Calculated properties

PBEsol ΔSCF on r2SCAN+rVV10 geometries run on bare RuAl(110), Ru atom (in O3Ru; bonded to 3 O, and to 2 Ru of the surface) of reacted RuO4 (split into O2Ru (on Al and Ru) and 2 × O (on Al and Ru)), coverage 1.00 per nm² (remark: not checked against measurements; other products may be lower; less sure for a transition metal in a compound) finished: core-level Ru 3d5/2 binding-energy shift (relative to Ru bonded to 4 O in gaseous RuO4, after adding the adsorbate-free surface's work function) = -9.27 eV